1. F-terminated α-cristobalite SiO2(101) (4.9 F nm⁻²), etch step (*O)3SiF + H(g) → (*O)2SiHF + *O• (H• breaking the Si-O back bond, from the Si side), 1.63 nm² cell: r²SCAN+rVV10 (remark: this method missed its lab check on barriers; a lower path may exist; semilocal DFT tends to lower or remove radicals' barriers; the saddle may be that of another motion) activation energy from the adsorbed state 1.83 eV, barrier height relative to the separated reactants 1.78 eV, activation energy of the reverse reaction 0.06 eV, largest energy rise from any state to a later one on the reaction profile (overall barrier) 1.83 eV